Simulation summary

trigonal HfCrSb2 (space group No. 164), -1% biaxial strain in the (0001) plane; DFT (PBEsol); net magnetic moment μ 0.00 μ_B/atom
trigonal lutetium oxysulphide (space group No. 164), on the lattice of La2O2S; DFT (PBE); me* 0.29 m_0
CdHgS2 (space group P-4m2), +4.5% shear strain between [110] and [001]; PBE+D3(BJ) (remark: without LO-TO splitting); ω_max(Γ) 276 1/cm
orthorhombic Cd3In (space group No. 71), +1.6% uniaxial strain along [100], other dimensions held; PW91; theoretical band gap 0.00 eV